First-principles data

At the RPBE//rev-vdW-DF2 level, MoOCl3 adsorbed on Mo(110) already carrying 7.1 CH3 adsorbates per square nanometre (periodic surface cell of 1.12 square nanometres) (remark: the same calculation in rev-vdW-DF2 missed its lab check on clean surfaces; the layer rearranges into a higher form than its reference, and a lower one may exist) shows a binding energy to the surface (negative if bound) of -0.01 eV. At the RPBE//rev-vdW-DF2 level, AlH2(dmap) adsorbed on Ni(111) (dmap: 1-dimethylamino-2-propoxide) (remark: the same calculation in rev-vdW-DF2 missed its lab check; some starts fell apart, so it may be short-lived) shows a binding energy to the surface (negative if bound) of -0.72 eV and an energy of formation from Al(s), CH4(g), H2O(g), NH3(g) and H2(g) of 4.37 eV. According to r2SCAN+rVV10//rev-vdW-DF2, Ru(dmpd)2 adsorbed on Ru(0001) precovered with 0.6 dmpd per nm² (1.59 nm² cell, dmpd: 2,4-dimethylpentadienyl) (remark: the same calculation in rev-vdW-DF2 missed its lab check on clean surfaces) has a binding energy to the surface (negative if bound) of -1.71 eV and a ΔΔE_ads vs. clean surface (positive = weaker binding) of 0.25 eV. According to r2SCAN+rVV10//rev-vdW-DF2, H2O adsorbed on the Rh(111) surface with 1.9 preadsorbed EtCp ligands per nm² (periodic surface cell of 1.57 square nanometres) (remark: the same calculation in rev-vdW-DF2 missed its lab check on clean surfaces; the slab's lower magnetic state isn't used) has a binding energy to the surface (negative if bound) of -0.51 eV. At the r2SCAN+rVV10 level, SOCl2/m-HfO2(-111) (clean surface) (adsorbed as the whole molecule, 0.76 per square nanometre) (remark: not checked against measurements; partly dissociated, with a bond stretched by over 18%; at best metastable, as a reacted form is lower in r2SCAN+rVV10) shows a ΔE_ads (negative means binding) of -2.15 eV. At the RPBE//rev-vdW-DF2 level, CHCNH2 adsorbed on Al/Cu-terminated θ-CuAl2 (101) slab (remark: the same calculation in rev-vdW-DF2 missed its lab check) shows a binding energy to the surface (negative if bound) of -1.83 eV and an E_form (ref. CH4(g), NH3(g), H2(g)) of 3.42 eV. At the r2SCAN+rVV10 level, adsorbed AsH3 on hydroxylated bixbyite-type In2O3(111), 3.4 bridging OH/nm² (adsorbed as the whole molecule, 0.56 per square nanometre) (remark: not checked against measurements) shows a ΔE_ads (negative means binding) of -0.55 eV. According to RPBE//rev-vdW-DF2, MoOBr2 on the Si-terminated (110) surface of Mo3Si precovered with 11.8 O/nm² (periodic surface cell of 1.35 square nanometres) (remark: the same calculation in rev-vdW-DF2 missed its lab check on clean surfaces; the surface itself rearranges; the layer rearranges into a higher form than its reference, and a lower one may exist; the layer has a lower arrangement that the search missed) has a binding energy to the surface (negative if bound) of -0.57 eV and a ΔΔE_ads vs. clean surface (positive = weaker binding) of 1.79 eV.